Calculated properties

Q: What does HSE06 (relaxed in HSE06) + transition-state theory with r²SCAN prefactors give for interstitial H in amorphous SnO2 (156-atom sample no. 5) (remark: a learned potential made the glass; the activation energy is too high, to judge by measurements on In-Ga-Zn oxides)?
A: The E_a(D) of the defect (q = +1, 100–400 °C) is 1.08 eV and the log10 of the diffusion pre-exponential factor D_0 in cm²/s, charge state +1, 100 to 400 °C is -1.4.

Task: estimate the HSE06 (relaxed in HSE06) + transition-state theory with r²SCAN prefactors result for interstitial H in amorphous In-Ga-Sn-Zn oxide (In:Ga:Sn:Zn = 2:1:1:2) (145-atom sample no. 3) (remark: a learned potential made the glass; the activation energy is too high, to judge by measurements on In-Ga-Zn oxides).
Answer: E_a(D) of the defect (q = +1, 100–400 °C) 0.99 eV and log10 of the diffusion pre-exponential factor D_0 in cm²/s, charge state +1, 100 to 400 °C -1.6

Task: estimate the HISS + transition-state theory with r²SCAN prefactors result for vacant O site in amorphous In–Ga–Zn oxide (In:Ga:Zn = 3:2:1) (174-atom sample no. 1) (remark: a learned potential made the glass; not checked against measurements).
Answer: E_a(D) of the defect (q = +2, 100–400 °C) 1.63 eV and log10 of the diffusion pre-exponential factor D_0 in cm²/s, charge state +2, 100 to 400 °C -0.6